Computed values

Task: estimate the DFT (r2SCAN) result for interstitial H at the interfaces of Si$_3$N$_4$ on both polar surfaces of Al$_{0.25}$Ga$_{0.75}$N (3.6 Å into the Al0.25Ga0.75N from interface 1, the metal face, (0001), of Al0.25Ga0.75N against Si3N4, bonded to 1 N at charge +1, bonded to 1 Al + 2 Ga at charge -1) (remark: one site in one model; its depth differs with its charge; the same calculation in HSE06 missed its lab check).
Answer: transition level above valence band of Al0.25Ga0.75N (+1/-1) 2.35 eV

Task: estimate the hybrid DFT (HSE06) result for an interface-adjacent H interstitial in the Al$_2$O$_3$/Al$_{0.25}$Ga$_{0.75}$N(0001) heterostructure (4.6 Å into the Al0.25Ga0.75N from interface 1, the Ga face, (0001), of Al0.25Ga0.75N against Al2O3, bonded to 1 N at charge +1, bonded to 1 Al + 2 Ga at charge -1) (remark: one site in one model; a metastable level; the H stays a proton, with its electrons on the stack's own atoms; its depth differs with its charge; this method missed its lab check).
Answer: transition level above valence band of Al0.25Ga0.75N (0/-1) 2.10 eV, transition level below conduction band of Al0.25Ga0.75N (0/-1) 1.62 eV, transition level above valence band of amorphous Al2O3 (0/-1) 2.31 eV and transition level below conduction band of amorphous Al2O3 (0/-1) 3.13 eV

Task: estimate the TASK result for a Ga dangling bond (backed by three N) with Si in place of the Ga near the interface of SiO2 on the polar faces of Al0.25Ga0.75N (0.6 Å into the Al0.25Ga0.75N from interface 1, the metal face, (0001), of Al0.25Ga0.75N against SiO2) (remark: one site in one model; the same calculation in HSE06 missed its lab check).
Answer: transition level above valence band of Al0.25Ga0.75N (+1/0) 2.71 eV